Calculated properties

r²SCAN molecular dynamics gives the recoil ejection of Cl from the surface of Cl-covered Si(111) with one Cl adsorbed on each first-layer Si atom (kick 25° from the outward normal at a random open azimuth to the Cl atom, which has 1 Cl-Si bond to the surface and is outermost, 1.15 nm² cell at 0 K, one trajectory after a recoil of 5.496 eV) a kinetic energy of the Cl along the normal (at 11.62 fs) of 3.37 eV, a kinetic energy of the Cl along the normal (at 23.69 fs) of 2.18 eV, a kinetic energy of the Cl along the normal (at 41.23 fs) of 1.21 eV, a kinetic energy of the Cl along the normal (at 63.87 fs) of 0.76 eV, a kinetic energy of the Cl along the normal (at 89.97 fs) of 0.65 eV and a kinetic energy of the Cl along the normal (at 117.18 fs) of 0.60 eV.